DFT results

Cu$_{2}$Hg$_{0.25}$Fe$_{0.75}$GeS$_{4}$ in I$\bar{4}$2m, random alloy
functional: r²SCAN
mixing energy per atom (ΔE$_{mix}$): 2.3 meV per atom
ΔH$_{mix}$/[x(1 − x)]: 0.099 eV per shared site
density: 4.65 g cm⁻³
volume in excess of the Vegard's law prediction: -0.1 %

Cr$_{0.25}$Ni$_{0.75}$B in Cmcm, random alloy
functional: r²SCAN
mixing energy per atom (ΔE$_{mix}$): 30.2 meV per atom
ΔH$_{mix}$/[x(1 − x)]: 0.322 eV per shared site
density: 6.99 g cm⁻³
volume in excess of the Vegard's law prediction: 0.8 %

Co$_{2}$MnGe$_{0.75}$Ga$_{0.25}$ in Fm$\bar{3}$m, random alloy
functional: r²SCAN
mixing energy per atom (ΔE$_{mix}$): -5.5 meV per atom
ΔH$_{mix}$/[x(1 − x)]: -0.118 eV per shared site
net magnetic spin moment μ$_{spin}$: 1.21 μ_B/atom
density: 8.86 g cm⁻³
volume in excess of the Vegard's law prediction: -0.1 %

Mo0.75Sn0.25Ni3 in Pmmn, random alloy
functional: r²SCAN
mixing energy per atom (ΔE$_{mix}$): 13.7 meV per atom
ΔH$_{mix}$/[x(1 − x)]: 0.293 eV per shared site
density: 9.78 g cm⁻³
volume in excess of the Vegard's law prediction: 0.0 %